DFT results

crystal; space group; case; theory; remark; result; expt.
Cu2RuPtZn; C2, #5; -; r2SCAN; -; enthalpy of formation 0.00 eV/atom; -
Hf6Ir5Rh; P-1, #2; neutral antisite Ir on the Hf sublattice (site 1 of 3), 24-atom cell, μi = μi(pure element); MS-B86bl; doubtful: it includes the strain energy of another functional's geometry; E_f 3.16 eV; -
UBiTe; P4/nmm, #129; (100) slab, 6.5 Å thick; r2SCAN; -; total magnetic moment per atom 0.81 μ_B/atom; -
θ-iron carbide; -; -; PBEsol; -; enthalpy of formation -0.04 eV/atom; formation enthalpy 25.1 kJ/mol (298 K)
Ti2GaC MAX phase; -; W-on-Ti substitution, 1 out of 16; r2SCAN; -; energy of substitution 0.93 eV; -
CsCl-type ruthenium monosilicide; -; Pt-on-Ru substitution, 1 out of 16; WC; doubtful; D(E) averaged from about 0.4 eV below to about 0.4 eV above EF 0.347 states/eV per atom; -
Cr3N2; R-3c; (0001) surface, 7.1 Å film; r2SCAN; -; "average nearest-neighbor distance 1.853 Å; slab thickness between the outermost nuclei 6.560 Å; shortest nearest-neighbor distance 1.799 Å"; -
Ti2Ta2GeSi; P4mm, #99; -; PBEsol; -; D(E) averaged from about 0.4 eV below to about 0.4 eV above EF 0.601 states/eV per atom; -
GdB4 (gadolinium tetraboride); P4/mbm, #127; C-on-B substitution (site 3 of 3), 1 out of 32; PBEsol; -; "D(E) averaged from about 0.4 eV below to about 0.4 eV above EF 0.182 states/eV per atom; spin polarization around the Fermi energy -38.17 %; M_tot per cell 55.11 μB; highest spin magnetic moment among all atomic sites 6.874 μB"; -
LaY3Ga4; P4/mmm, #123; -; r2SCAN; -; "lattice parameter a 5.125 Å; c 7.226 Å"; -
Mg2TaPt3; P4/mmm, #123; -; HSE06; -; D(E) averaged from about 0.4 eV below to about 0.4 eV above EF 0.341 states/eV per atom; -
La3Cu; P4/mmm, #123; (110) slab, 7.7 Å thick; r2SCAN; -; vacuum work function 2.76 eV; -
Ba2SrAg6; P6/mmm; -; HSE06; -; "D(E) averaged from about 0.4 eV below to about 0.4 eV above EF 0.347 states/eV per atom; shear modulus (VRH average) 14.53 GPa; E_VRH 37.85 GPa; C11 62.60 GPa; C12 34.87 GPa; C13 21.10 GPa"; -
TaAl; I4_1/amd, #141; (001) slab, 10.7 Å thick; optB88-vdW; -; D(E) averaged from about 0.2 eV below to about 0.2 eV above EF 0.571 states/eV per atom; -
FePd9Ag2; P4/mmm, #123; neutral antisite Pd on the Ag sublattice, calculated in a cell of 24 atoms; r2SCAN+rVV10; -; "D(E) averaged from about 0.4 eV below to about 0.4 eV above EF 0.892 states/eV per atom; spin polarization around the Fermi energy -26.35 %; M_tot per cell 12.01 μB; highest spin magnetic moment among all atomic sites 3.622 μB"; -
Pt7Cu; Fm-3m, #225; Zn-on-Cu substitution, 1 out of 4; r2SCAN; -; D(E) averaged from about 0.4 eV below to about 0.4 eV above EF 1.059 states/eV per atom; -
Cd2ZnSeTe2; Cmc21; (100) surface, 13.2 Å film; r2SCAN; -; surface energy 0.27 J/m²; -
BaScAgSe3; P2_1/m, #11; -; SCAN+rVV10; doubtful: it includes the strain energy of another functional's geometry; enthalpy of formation -1.65 eV/atom; -
Sr2Sn3O8; C2/m, #12; -; AM05; doubtful: it includes the strain energy of another functional's geometry; enthalpy of formation -2.10 eV/atom; -
Tl2SeI4; I4/mmm, #139; (101) slab, 11.7 Å thick; PBEsol; -; surface energy 0.07 J/m²; -
Ga2BAs3; I-4m2; neutral As-on-B antisite, 54-atom cell; r2SCAN; -; "mean radial shift ⟨Δr⟩ of the defect's first neighbours (negative if inward) 0.333 Å; displacement d_max of the most displaced host atom 0.356 Å"; -
SrZnGa; P6_3/mmc, #194; Ni-on-Zn substitution, 1 out of 8; HSE06; -; D(E) averaged from about 0.4 eV below to about 0.4 eV above EF 0.537 states/eV per atom; -
Ti4MoIr5; P4/mmm, #123; (110) slab, 8.1 Å thick; HSE06; -; vacuum work function 4.49 eV; -
ZrS (zirconium monosulfide); P4/nmm, #129; -; r2SCAN; -; D(E) averaged from about 0.4 eV below to about 0.4 eV above EF 0.585 states/eV per atom; -
Ni3Te2Se4; C2/m, #12; (010) slab, 5.5 Å thick; SevenNet-l3i5 (machine-learned potential); -; surface energy 0.49 J/m²; -
ScAlGe; P4/nmm, #129; neutral antisite Al on the Ge sublattice, calculated in a cell of 24 atoms; r2SCAN; -; D(E) averaged from about 0.4 eV below to about 0.4 eV above EF 0.468 states/eV per atom; -
α-molybdenum ditelluride; -; Ge-on-Mo substitution, 1 out of 8; PBEsol+SOC; doubtful: the moment doesn't fit the electron count, so bands are partly filled on this k-mesh; "M_tot per cell 1.001 μB; highest spin magnetic moment among all atomic sites 0.252 μB; highest atom-resolved orbital moment mL in absolute value 0.021 μB"; -
La2PdCu3Sn4; C222; Ge substituting for Sn (site 2 of 3), 1 in 12; r2SCAN; -; energy of substitution 0.04 eV; -
Co3Si; Cmcm, #63; (001) slab, 10.9 Å thick; BLYP; doubtful; spin polarization around the Fermi energy -32.86 %; -
Ta2Pt9Al; P4/mmm, #123; neutral Pt monovacancy (site 2 of 4), calculated in a cell of 24 atoms; PBEsol; -; D(E) averaged from about 0.4 eV below to about 0.4 eV above EF 0.518 states/eV per atom; -
HfCoSi; P4/nmm; (100) surface, 5.5 Å film; BEEF-vdW; -; vacuum work function 4.34 eV; -
CoNi3Cu4; R3m, #160; (11-20) slab, 3.7 Å thick; r2SCAN; -; highest spin magnetic moment among all atomic sites 2.083 μB; -